1. V3Ni2Si in No. 227: DFT (PBEsol) mass density 6.82 g/cm3, signed distance to the hull of all other phases (positive above) 108 meV atom⁻¹, D(E_F) 1.29 per eV per atom
2. Y2IrO5 in R-3m: DFT (r2SCAN) mass density 7.68 g/cm3, signed distance to the hull of all other phases (positive above) 332 meV atom⁻¹, atomization energy per atom 6.16 eV atom⁻¹, D(E_F) 0.11 per eV per atom